Simulation summary

formula & system & theory & remark & isotropic ²⁹Si hyperfine coupling a [MHz] & axial ²⁹Si hyperfine coupling b (A∥ = a + 2b) [MHz] \\
\hline
elemental silicon & Cu$_\text{Si}$ defect, charge 0, spin 1/2, about Cs symmetry, nucleus: Si with 4 Si at 2.35 to 2.36 Å, 3.86 Å from the atom with the most spin, mean of 2 alike & r²SCAN on HSE06 geometries & not the lowest state that a search found; not HSE06's ground state; may be spin-contaminated; sensitive to the k-mesh; the isotropic part lacks core polarization & -16.5 & -4.13 \\